First-principles data

PBEsol gives Cs2K2ZnSb2 in R-3m, no. 166 a volume of 46 Å³/atom.
HSE06 predicts that NiCo3Al2 in P4/mmm, no. 123 (remark: doubtful) has a volume of 12 Å³/atom.
PBEsol gives CdHg4SeTe4 in Imm2 a volume of 33 Å³/atom.
r2SCAN predicts that RhNiCu4 in P4/mmm, no. 123 has a volume of 12 Å³/atom.
LDA predicts that CdGeAsP in I212121 has a volume of 23 Å³/atom.
PBEsol gives Ti3Rh2Cu2Al in Pmm2 a volume of 14 Å³/atom.
r2SCAN gives Mg4PdAl in I422, no. 97 a volume of 20 Å³/atom.
EAM (force field) gives Ti4TaAl5 in P2/m, no. 10 a volume of 18 Å³/atom.
EAM (force field) gives CoNi4 in I4/m, no. 87 a volume of 11 Å³/atom.
LDA predicts that GaAl3AsP2Bi in Cm, no. 8 has a volume of 23 Å³/atom.
SCAN gives Ca2CdSbBr3 in P4/mmm, no. 123 a volume of 32 Å³/atom.
PBEsol gives Mg3SSe2 in Cc, no. 9 a volume of 25 Å³/atom.